DFT results

Compound  Symmetry  System  Method  Remark  Result
amorphous Si<sub>3</sub>N<sub>4</sub> with 4.3×10¹⁴ cm⁻² NH<sub>2</sub> and 4.3×10¹⁴ cm⁻² NH  -  reaction N-H* + HfCl4 → N-HfCl3* + HCl at a full inhibitor layer of hexafluoroacetylacetone (enol) (bound by Hhfac + NH2* → C5HO2F6* + NH3; 1.7 per nm²), less one molecule per cell,, supercell area 1.16 nm², p<sub>gas</sub> = 10 Pa  transition-state theory on HSE06-D3(BJ)//r2SCAN+rVV10  not checked against measurements; an unconfirmed saddle; its edge-sharing tetrahedra may be unusually reactive; one patch of a glass that a learned potential made; the slab has a lower form; with estimated vibrations  Arrhenius activation energy of the reaction from the adsorbed state (250 °C) 1.30 eV; log10 of the rate constant of the reaction from the adsorbed state in s⁻¹ (250 °C) 0.6; log10 of the reaction probability per collision (250 °C) 0.0
monoclinic HfO2  P21/c  vacancy on O's site, fourfold O site, charge +2, no free-carrier scattering, 1e20 defects/cm³, axes a < b < c  PBEsol (partly with r2SCAN force constants) + T-matrix and Boltzmann transport  the same calculation in r2SCAN missed its lab check on dopants that give free carriers; the defect's scattering is probably a little low; the host's anharmonic force constants fit less well than usual; a lower structure may have been missed; this charge state may not be the stable one  lattice thermal conductivity at 300 K (along a) 10.5 W/(m K); lattice thermal conductivity at 300 K (along b) 11.5 W/(m K); lattice thermal conductivity at 300 K (perpendicular to a and b) 9.05 W/(m K)
Hf(NEt2)4 adsorbed on amorphous SiO2 with 2.1 OSiMe3 and 2.1 OH per nm²  -  non-dissociative adsorption, θ = 0.69 nm⁻²  rev-vdW-DF2//r2SCAN+rVV10  not checked against measurements; one small patch, and a learned potential made the glass; the surface is metastable, as it has a lower form  adsorption energy (negative if bound) -0.83 eV
Si(100)-p(2×2) (bare surface, buckled dimers)  -  reaction Si3H8 → Si2H5* + SiH3*, in-plane cell area 1.18 nm²  HSE06-D3(BJ)//r2SCAN+rVV10  not checked against measurements  reaction energy (from the separated reactants to the adsorbed products) -2.80 eV
gas-phase reaction RuClBr⁻ → RuBr + Cl⁻  -  -  ωB97M-V//ωB97X-D3(BJ)  not checked against measurements  dissociation energy at 0 K 2.96 eV
organosilicate glass (SiCOH) in porous form (methyl:Si = 2:3, cell formula Si<sub>27</sub>C<sub>18</sub>O<sub>45</sub>H<sub>54</sub>)  -  reaction Si-CH3 + H2O → Si-OH + CH4 of one molecule with one Si-CH3 bond, arithmetic mean across 3 typical bonds  rev-vdW-DF2 on r2SCAN+rVV10 geometries  the same calculation in r2SCAN+rVV10 missed its lab check on reaction energies; the glass is a bond-switching model  reaction energy (from the free gas and the empty glass, with the by-product removed to the gas, negative if favourable) -1.04 eV
gas-phase reaction Rh(iPr-amd)(CO)2 → Rh(iPr-amd)(CO) + CO  -  iPr-amd: N,N'-diisopropylacetamidinato  ωB97M-V//PBE0-D3(BJ)  not checked against measurements  bond dissociation enthalpy at 298 K 200.5 kJ/mol; Gibbs energy of reaction at 298 K and 1 bar 154 kJ/mol; Gibbs energy of reaction at 500 K and 1 bar 121 kJ/mol; Gibbs energy of reaction at 700 K and 1 bar 88 kJ/mol
Ga<sub>4</sub>Cr  #229  DFT-r2SCAN optimised crystal structure  HSE  its Fermi surface is small, so slight doping could change this greatly  mean Fermi velocity 4.84 ×10⁵ m/s
pristine TiN(100)  -  reaction HfCl4 → HfCl3* + Cl* at a full inhibitor layer of pyridine (bound by pyridine → C5H4N* + ½ H2; 4.5 per nm²), in-plane cell area 1.78 nm²  rev-vdW-DF2//r2SCAN+rVV10  not checked against measurements; other bonds change too; the inhibitors move aside, over an unknown barrier; the top may be a constrained point on the way into the layer  transition-state energy (relative to the separated reactants) 1.53 eV; shift of the transition-state energy by the inhibitor (inhibited less uninhibited surface, each at its best site) 3.20 eV
thermal ALD of Ru on Ru(0001) from RuO4, then CH3OH  -  doses: 10 Pa for 2 s then 100 Pa for 10 s, with 5 s purges  a mean-field microkinetic model on RPBE//rev-vdW-DF2 (worse than guessing on published processes)  this model missed its lab check; no growth of Ru; that may be false, as this functional puts deposition too far uphill  net Ru growth per cycle (100 °C) 0.00 atoms/nm²
α-cobalt  -  C at an interstitial site (C<sub>i</sub>), at the energy minimum of the migration path  GGA-PBEsol  the same calculation in RPBE missed its lab check  lowest principal value of the elastic dipole (positive if it expands the crystal) 9.2 eV; middle principal value of the elastic dipole (positive if it expands the crystal) 9.2 eV; highest principal value of the elastic dipole (positive if it expands the crystal) 9.5 eV
a-InGaZnO<sub>4</sub> obtained at a quenching rate of 270 K ps⁻¹  -  Zn atom (neighbours O at 1.96, 2.00 and 2.06 Å; H at 1.59 Å; nearest metal In at 3.05 Å; 1.59 Å from the defect) at an O vacancy holding two H (charge 0; as two H on metals; the missing O was bonded to 2 In and 2 Zn; nearest metals Zn at 1.8 Å, Zn at 2.0 Å, In at 2.2 Å, Ga at 3.4 Å and Ga at 3.5 Å)  LAK ΔSCF on r2SCAN geometries  not checked against measurements; a learned potential made the glass; includes a lasting rearrangement of the glass  core-level Zn 2p binding-energy shift (relative to its element's mean in the defect-free film) 0.07 eV
Hf<sub>0.5</sub>Zr<sub>0.5</sub>O<sub>2</sub> in the antipolar Pbca structure with a cation-site Ce doping level of 6.25%  -  epitaxially strained to the (111) plane of the polar phase at -1% biaxial strain, in its own lowest-energy orientation, single Hf<sub>15</sub>Zr<sub>15</sub>Ce<sub>2</sub>O<sub>64</sub> SQS  DFT-LDA  not checked against measurements  energy relative to the polar Pca21 film -11.8 meV per formula unit
titanium disilicide  #70  off-center Ar on the Ti site, cell axes in order of increasing length a, b, c  r²SCAN  a host atom left its site as it relaxed  relaxation volume (192-site supercell) 19.9 Å³; distance from the defect atom to the nearest Ti atom 2.59 Å; displacement of the Ar defect atom from the center of its site 0.94 Å; Bader charge of the Ar defect atom -0.20 e
the gas-phase dissociative electron attachment e⁻ + SrF2 → SrF + F⁻  -  -  PBE0-D3(BJ)//ωB97X-D3(BJ)  not checked against measurements  thermochemical threshold energy at 0 K 2.50 eV
amorphous BN with sp² bonding  -  reaction B-N + H2 → B-H + H-N of one molecule with one B-N bond, attack at the B of one BN3 unit, 1.46 Å bond taken as typical, leaving N shared by 3 B at 119° and 129° to this bond  r2SCAN+rVV10  not checked against measurements; the glass is a bond-switching model  energy of the molecule beside the bond before it reacts (relative to the free gas and the empty glass) -0.16 eV
AlH<sub>2</sub>(N(CH<sub>3</sub>)<sub>2</sub>) on W(110)  -  -  detailed balance with unit sticking on r2SCAN+rVV10//rev-vdW-DF2  the same calculation in rev-vdW-DF2 missed its lab check on binding energies  log10 of the desorption rate constant in s⁻¹ (200 °C) -23.1; log10 of the desorption rate constant in s⁻¹ (300 °C) -15.9; log10 of the desorption rate constant in s⁻¹ (400 °C) -10.8
gas-phase dissociation TeCl(OEt) → Te(OEt) + Cl  -  -  CCSD(T)//ωB97X-D3(BJ)  not checked against measurements  bond dissociation energy at 0 K 2.74 eV
bare Mo(110) slab  -  C atom (bonded to H and 2 N, and to Mo of the surface) of intact adsorbed imidazole, surface concentration Γ = 0.89 nm⁻²  PBEsol ΔSCF on r2SCAN+rVV10 geometries  its lab check passed, but had no case like this  core-level C 1s binding energy (from the Fermi level, calibrated to one measured line) 285.33 eV
In<sub>5</sub>CoY  #123  DFT-r2SCAN optimised crystal structure  LAK  -  mean Fermi velocity 7.29 ×10⁵ m/s
5-layer stack of MoS2 in AbA BcB CbC BaB AbA stacking  -  site letters run upward through the stack, cations lowercase and anions uppercase  optB86b-vdW  not checked against measurements  spacing between the facing atomic planes of layers 1 and 2 (from the bottom) 3.038 Å; spacing between the facing atomic planes of layers 2 and 3 (from the bottom) 3.059 Å; spacing between the facing atomic planes of layers 3 and 4 (from the bottom) 3.038 Å; spacing between the facing atomic planes of layers 4 and 5 (from the bottom) 3.059 Å
Ca-doped polar orthorhombic Hf<sub>0.5</sub>Zr<sub>0.5</sub>O<sub>2</sub> (Pca2₁) with Ca on 3.12% of cation sites and charge-compensating vacancies on 1.56% of O sites  -  (001) film, -3% biaxial strain, one Zr<sub>16</sub>Hf<sub>15</sub>CaO<sub>63</sub> SQS, lowest-barrier unconstrained switching path found, 32 f.u.  r²SCAN  not checked against measurements; the path passes a structure below both polar states  switching barrier 24.8 meV per formula unit
gaseous RhF(CO)2  -  name: dicarbonylfluororhodium  binary-encounter-Bethe (BEB) theory on Hartree-Fock orbitals with an ωB97M-V threshold  not checked against measurements; Hartree-Fock's electronic state may differ from DFT's  peak total electron-impact ionization cross section 10.7 Å²; electron energy at the peak of the ionization cross section 100 eV
the reaction 1/2 [RhCl(PF3)2]2(g) + SiHCl3(g) + 3/2 H2(g) → RhSi(s) + 2 PF3(g) + 4 HCl(g)  -  -  RPBE//rev-vdW-DF2  this method missed its lab check, putting depositions too far uphill  electronic reaction energy 1.46 eV; reaction free energy with each gas at 1 bar (200 °C) -0.87 eV; reaction free energy with each gas at 1 bar (300 °C) -1.33 eV; reaction free energy with each gas at 1 bar (400 °C) -1.77 eV
gas-phase abstraction Ru(CH3)Cp(CO)2 + H → Ru(CH2)Cp(CO)2 + H2  -  -  PBE0-D3(BJ)//ωB97X-D3(BJ)  the same calculation in ωB97M-V missed its lab check on activation energies  activation enthalpy at 298 K (from separated reactants, doublet path) 12.5 kJ/mol
copper dialuminide  #140  migration of the P interstitial, along the fastest direction [001], p(P2) = 1 bar, assuming a dilute solution and no compound formation  PBEsol + harmonic transition-state theory on rescaled r2SCAN geometries and vibrations  not checked against measurements  log10 of the permeability in atoms/(m s) (100 °C) 13.1; log10 of the permeability in atoms/(m s) (400 °C) 15.2; log10 of the permeability in atoms/(m s) (800 °C) 16.2
Cl_O in amorphous In-Ga-Zn-O (In:Ga:Zn = 4:2:3)  -  O site with Zn–O = 2.08 Å and In–O = 2.11, 2.18, 2.21 Å before defect formation  DD-PBE0  a learned potential made the glass; not checked against measurements; one site in one model  transition level below conduction band (+1/-1) -0.53 eV
the reaction SiH2* → SiH* + H* on Si-terminated hexagonal MoSi2(10-11)  -  -  r2SCAN+rVV10//rev-vdW-DF2  not checked against measurements  reaction energy (each species adsorbed separately) -0.62 eV
Ta(110) (clean surface)  -  reaction BuSH → SH* + C4H9* (BuSH = butanethiol), in-plane cell area 1.23 nm²  rev-vdW-DF2//r2SCAN+rVV10  not checked against measurements  reaction energy (from the separated reactants to the adsorbed products, with the surface annealed) -3.60 eV
diamond-cubic germanium  -  divacancy (V<sub>Ge</sub>–V<sub>Ge</sub>), at the measured lattice, charge -3, spin 1/2, about C1 symmetry, nucleus: Ge with 3 Ge at 2.50 to 2.52 Å, 5.36 Å from the atom with the most spin  DD-PBE0 on HSE06 geometries  probably depends on the cell's size; sensitive to the k-mesh  net spin on the atom (in its Voronoi cell) 0.037 electrons
amorphous In-Zn oxide (In:Zn = 1:3)  -  15 O atoms (those within 4 Å of the defect) at an O vacancy holding two H (charge 0; as two H on metals; the missing O was bonded to 1 In and 3 Zn; nearest metals Zn at 1.9 Å, Zn at 2.1 Å, Zn at 2.2 Å, In at 2.3 Å and Zn at 3.0 Å)  r²SCAN  not checked against measurements; a learned potential made the glass  mean initial-state O 1s binding-energy shift (relative to the same atoms without the defect) -0.01 eV
CHCC* dissociation to CH* + C2* on NiSi<sub>2</sub>(111)-Si  -  -  optB88-vdW//rev-vdW-DF2  the same calculation in rev-vdW-DF2 missed its lab check; the surface itself rearranges; a much lower path may exist  activation barrier from the adsorbed reactant 1.89 eV